DFT results

Task: estimate the rev-vdW-DF2 result for MnCl2 (manganese dichloride) (space group C2/m) (-2% biaxial strain in the (001) plane).
Answer: net magnetic moment 0.00 μB per atom

Task: estimate the r2SCAN+rVV10 result for VMoSe3S (space group P3m1) (at 3 GPa).
Answer: net magnetic moment 0.16 μB per atom